crystal & space group & system & functional & result \\
\hline
KCrH$_{3}$ & Pm$\bar{3}$m, no. 221 & - & r²SCAN+rVV10 & calculated density 2.70 g/cm3; cohesive energy E$_{c}$ 2.51 eV per atom; total DOS at the Fermi energy 0.113 per eV per atom \\
Cd$_{5}$Te$_{4}$Cl$_{2}$ & C2/c, no. 15 & element: Cd & r2SCAN meta-GGA & avg. screening shift (Cd 3d5/2) 0.98 eV \\
LiBaSb & Pnma, no. 62 & - & HSE06 hybrid DFT & calculated minimum vertical gap between the valence and conduction bands 1.03 eV \\
Li$_{3}$Pd$_{4}$Cu$_{3}$ & P$\bar{6}$m2, no. 187 & - & r2SCAN meta-GGA & magnetization M 0.00 μB/atom \\
Ta3N4 & Amm2 & - & r2SCAN meta-GGA & calculated density 13.69 g/cm3; formation energy with respect to competing phases 45 meV/atom; cohesive energy E$_{c}$ 7.41 eV per atom; total DOS at the Fermi energy 0.19 per eV per atom \\
ThNi2P2 & I4/mmm & - & r2SCAN meta-GGA & magnetization M 0.00 μB/atom \\
CaAlTaO$_{5}$ & C2/c, no. 15 & - & HSE06 hybrid DFT & formation enthalpy -3.16 eV per atom \\
ScRu$_{2}$Si$_{2}$ & I4/mmm, no. 139 & - & r²SCAN+rVV10 & magnetization M 0.00 μB/atom \\
antiperovskite Lu3InN & Pm-3m & - & DFT (PBEsol) & ratio of the largest to the smallest principal resistivity 1.00; intrinsic (phonon-limited) resistivity along the easy transport direction at 300 K 21.10 uOhm cm; 300 K nanowire resistivity for a square cross section 8 nm on a side 47.6 uOhm cm; Drude transport lifetime τ$_{tr}$ at T = 300 K 20.2 fs; PBEsol plasma energy 3.39 eV; phonon-limited electrical resistivity at 77 K from the Ziman formula 3.40 uOhm cm \\
Cs$_{2}$Pd$_{5}$Se$_{6}$ & R$\bar{3}$m, no. 166 & - & r2SCAN meta-GGA & atomic volume 24.4 Å^3/atom \\
Be(N$_{3}$)Cl & P$\bar{6}$, no. 174 & - & r²SCAN+rVV10 & atomic volume 15.6 Å^3/atom \\
NaLiWO4 & Cmcm & - & r2SCAN meta-GGA & ε$_{∞}$ 2.72; lowest optical phonon frequency 57 1/cm; top of the phonon spectrum at Γ with the LO–TO correction applied 947 1/cm; frequency ω for in-phase motion of lithium and its periodic copies 382 1/cm \\